## Sr$_3$NbTi$_2$O$_9$ (P$\bar{3}$m1), point defect Ti$_{\mathrm{Sr}}^{×}$ (site 2 of 2), 30-atom supercell
r2SCAN results
density of states within about 0.4 eV of the Fermi level: 0.239 states/eV per atom

## Pd$_3$Cd (P6$_3$/mmc)
PBEsol results
energy of formation: -0.24 eV/atom

## Ag$_2$GeTe$_3$ (010) (Imm2), 13.1-Å-thick slab
r2SCAN+SOC results
density of states within about 0.2 eV of the Fermi level: 0.222 states/eV per atom

## tolovkite (IrSbS), (001) surface plane, 6.0-Å-thick slab
HISS results
theoretical band gap: 1.28 eV

## LaRh$_4$Sn$_6$ (001) (I$\bar{4}$2m), 14.4-Å-thick slab
rVV10 results
remark: doubtful: it includes the strain energy of another functional's geometry
surface energy: 1.04 J/m2

## Sc$_2$IrCoGa$_4$ (Amm2)
PBEsol results
volume: 15.8 Å³/atom

## Ge$_7$Si$_2$C$_3$ (Cm), point defect V$_{\mathrm{Si}}^{×}$ (site 2 of 2), 36-atom supercell
r2SCAN results
density of states within about 0.4 eV of the Fermi level: 0.132 states/eV per atom

## Cs$_2$KCrBr$_6$ (Fm$\bar{3}$m)
SevenNet-0 (machine-learned potential) results
energy of formation: -1.54 eV/atom

## Be$_{12}$Au (I4/mmm), point defect N$_{\mathrm{i}}^{×}$, supercell of 52 atoms, under gold-rich conditions
MACE-MPA-0 (machine-learned potential) results
defect formation energy: 0.27 eV

## Y$_2$CuSe (100) (Cmcm), 3.9-Å-thick slab
PBEsol results
surface energy: 1.28 J/m2

## BaPt4Pd8 (C2/m), neutral Pd vacancy (10-fold site), 26-atom cell, from the pure elements
LDA results
remark: doubtful: it includes the strain energy of another functional's geometry
defect formation energy: 1.49 eV

## TiCoPtCu (Pmmm), point defect Au$_{\mathrm{Pt}}$, site fraction 1/8
r2SCAN results
lattice constant a: 3.522 Å
lattice constant b: 3.738 Å
lattice constant c: 3.938 Å
mean distance from the doped site to its 12 nearest neighbours: 2.665 Å
change in volume per atom: 0.574 %